Calculated properties

Compound, Case, Functional, Shortest adsorbate-to-substrate C–Mo bond distance [Å], Shortest adsorbate-to-substrate H–Mo bond distance [Å], Shortest adsorbate-to-substrate O–Mo bond distance [Å], Longest C–H bond in the adsorbed species [Å], Internal C-C bond length of the adsorbate [Å], r(C–O) within the adsorbate [Å]
CH₂CH₂OH on C₆H₆/Mo(110) at a precoverage of 1.7 C₆H₆/nm², 1.75 nm² surface supercell, rev-vdW-DF2, 2.28, 2.13, 2.32, 1.14, 1.52, 1.46